| compound | symmetry | system | method | defect formation energy [eV] |
|---|---|---|---|---|
| Li2Mg4PtNi | #166 | neutral lithium vacancy (V_Li), 32-atom cell, from the pure elements | PBE | 0.5 |